The recoil ejection of Cl from the surface of hydrogen-terminated silicon (111) surface (one H per topmost atom) after uptake of 2.6 HCl per square nanometer (topmost Cl, bonded to 1 surface Si atom, initial velocity along the outward normal, 1.15 nm² supercell, T = 0 K) was studied in RPBE on r²SCAN geometries (remark: the same calculation in r2SCAN missed its lab check on differences between elements' cohesive energies), where its E_removal (neutral Cl to infinite separation, unrelaxed) equals 4.11 eV.